Simulation summary

PBEsol run on tetragonal Zr2TaMn3 in P4/mmm, #123, under uniaxial strain of +1.6% in the [001] direction finished: DOS within ~0.2 eV of EF = 0.965 states/eV per atom, strain-induced change in total energy = 1.705 meV/atom, longitudinal stress in uniaxial tension (+) or compression (−) = 4.078 GPa
HSE06 run on ω-titanium, under +1.2% shear between [11-20] and [1-100] finished: DOS within ~0.2 eV of EF = 0.471 states/eV per atom, mean Fermi speed = 2.276 10⁵ m/s, strain-induced change in total energy = 0.505 meV/atom, σ_shear = 0.826 GPa
r²SCAN+D3(BJ) run on monoclinic SeTe in C2/m, #12, -2% biaxial strain parallel to (001) finished: atomic volume = 29.9 Å3/atom
SevenNet-0 (machine-learned potential) run on rhombohedral RuIr2AgCu4 in R-3m, #166 (remark: without LO-TO splitting) finished: maximum zone-center phonon frequency (no LO-TO splitting) = 206 cm-1